Compound & System & Theory & Remark & Result \\
\hline
BPSG with an atomic ratio B:P:Si = 3:2:14 (modeled as Si$_{28}$B$_{6}$P$_{4}$O$_{75}$) & reaction B-O + H2 → B-H + H-O of one molecule with one B-O bond, at one 1.35 Å bond picked as typical, with the attacked B bonded to 3 O, and the leaving O to 1 B and 1 Si at an angle of 142° to the bond & transition-state theory on r2SCAN+rVV10 & not checked against measurements; the glass is a bond-switching model; no tunnelling or back reaction & log10 of the prefactor in s⁻¹ (including the zero-point term, 900 °C) 10.1 \\
an N vacancy near the interface of Al2O3 on Al0.25Ga0.75N(0001) & 1.5 Å into the Al0.25Ga0.75N from interface 1, the Ga face, (0001), of Al0.25Ga0.75N against Al2O3, at a site bonded to 1 Al + 3 Ga & HSE06 & one site in one model; one charge is only metastable; this method missed its lab check; includes rebonding & vertical level above valence band of Al0.25Ga0.75N (charge -3 to -2) 3.52 eV; relaxation energy after the vertical transition (charge -3 to -2) 0.77 eV; mass-weighted displacement ΔQ between the charge states (-2/-3) 4.5 amu^½ Å \\
Sb-doped wurtzite GaN with Sb on 4.17% of cation sites & stress-free, one quasi-random Ga46Sb2N48 cell, single domain & HSE06 & the same calculation in r2SCAN+rVV10 missed its lab check; functionals disagree widely & piezoelectric constant d33 1.5 pm/V; piezoelectric constant d33,f of a clamped film (along c) 0.93 pm/V \\
gas-phase DEA reaction ClF$_{3}$ + e⁻ → ClF$_{2}$⁻ + F & - & B2GP-PLYP-D3(BJ)//ωB97X-D3(BJ) & not checked against measurements & thermochemical threshold energy at 0 K -2.89 eV \\